Simulation summary

| formula | symmetry | system | functional | remark | result |
|---|---|---|---|---|---|
| rhombohedral Ca₃MgNi₁₄ | R3m | - | DFT (PBE) | - | V/N 13.8 A^3/atom |
| zinc-blende aluminium phosphide | F4̄3m | - | DFT (PBE) | - | directionally averaged hole effective mass (harmonic mean) 0.346 m₀ |
| tetragonal Mg₃ZnO₄ | P4/mmm | -4.5% [001] uniaxial strain | DFT-LDA | - | average lateral strain 1.382 % |
| tetragonal Ba₃ZrTi₂O₉ | P4/mmm | [110]–[001] shear strain: +3% | r2SCAN meta-GGA | doubtful | directionally averaged hole effective mass (harmonic mean) 1.318 m₀ |